{"formula": "Ga2Na2GeS6", "sg": "Fdd2", "case": "neutral sulfur vacancy (site 3 of 3), 44-atom cell, from the pure elements", "xc": "MACE-MPA-0+D3(BJ) (machine-learned potential)", "formation energy [eV]": 1.86}
{"formula": "MoW2Ta", "sg": "F-43m", "xc": "r2SCAN", "density of states within about 0.4 eV of the Fermi level [states/eV per atom]": 0.433}
{"formula": "Ir9Ti2Sc", "sg": "P4/mmm", "xc": "PBEsol", "bulk modulus [GPa]": 306}
{"formula": "Sc2Fe3RuC2P2", "sg": "Cm", "xc": "PET-OMat-S (machine-learned potential)", "volume [Å³ per atom]": 12.3}
{"formula": "PtSrH4(001) slab", "sg": "Immm", "case": "14.0 Å film", "xc": "PBEsol", "electron affinity [eV]": 4.22}
{"formula": "SnZn2Sc2", "sg": "P4/mbm", "xc": "PET-MAD-S 1.6 (machine-learned potential)", "formation energy [eV per atom]": -0.50}
{"formula": "MoMgF6", "sg": "R-3", "case": "molybdenum-site tantalum, 1 in 4", "xc": "PBEsol", "lattice constant a [Å]": 5.531, "lattice constant c [Å]": 13.62, "mean distance from the doped site to its 6 nearest neighbours [Å]": 1.905, "change in volume per atom [%]": -0.755}
{"formula": "ZnAgMg2Ba(100) slab", "sg": "I4mm", "case": "6.8 Å film", "xc": "HISS", "remark": "doubtful", "density of states within about 0.2 eV of the Fermi level [states/eV per atom]": 0.676}
{"formula": "Ag2La5Sb", "sg": "I4/mcm", "case": "neutral silver vacancy, 32-atom cell, from the pure elements", "xc": "r2SCAN", "formation energy [eV]": 1.04}
{"formula": "Ga2SeTe2", "sg": "Cm", "case": "gallium-site lead (next to 1 Se and 3 Te), 1 in 12", "xc": "LDA", "theoretical gap between filled and empty levels [eV]": 0.000}
{"formula": "UAsS", "sg": "I4/mmm", "case": "(100) surface, 5.7 Å film", "xc": "HSE06", "density of states within about 0.2 eV of the Fermi level [states/eV per atom]": 0.191, "spin polarisation near the Fermi level [%]": -7.64, "largest spin moment on one atom [μB]": 1.948}
{"formula": "Sc2YN3(100) slab", "sg": "Cmcm", "case": "17.1 Å film", "xc": "r2SCAN", "ionization potential [eV]": 3.46}
{"formula": "WO3 (tungsten(VI) oxide)", "sg": "P4/nmm", "xc": "r2SCAN", "shear modulus (Hill average) [GPa]": 99.91, "Young's modulus (Hill average) [GPa]": 252.2, "elastic constant C11 [GPa]": 361.6, "elastic constant C12 [GPa]": 207.6, "elastic constant C13 [GPa]": 94.43, "elastic constant C44 [GPa]": 62.09}
{"formula": "CuPt2(0001) slab", "sg": "R-3m", "case": "13.2 Å film", "xc": "PBEsol", "surface energy [J/m²]": 1.19}
{"formula": "ScCs2Cl5", "sg": "P4/mmm", "case": "scandium-site hafnium, 1 in 4", "xc": "TM", "net spin moment of the cell [μB]": 1, "largest spin moment on one atom [μB]": 0.350}
{"formula": "Ca2PtAu", "sg": "Amm2", "case": "(010) surface, 5.8 Å film", "xc": "LDA", "remark": "doubtful: it includes the strain energy of another functional's geometry", "surface energy [J/m²]": 1.09}